First-principles data

Q: What does PBEsol give for the band of the bend of OH bonded to two Al and Hf (mixed with the bend of OH bonded to two Al; the 2nd highest in wavenumber of 3 such; 2 modes per cell) at the reacting site after the step O-H* + Hf(OMe)4 → O-Hf(OMe)3* + MeOH on hydroxylated α-Al2O3(0001) with a bridging OH density of 15.3 nm⁻² (1.4 nm² surface cell) (remark: not checked against measurements; the product may have lower forms; rough, from few k-points)?
A: The infrared intensity (per cell, summed over both in-plane directions) is 550 km/mol.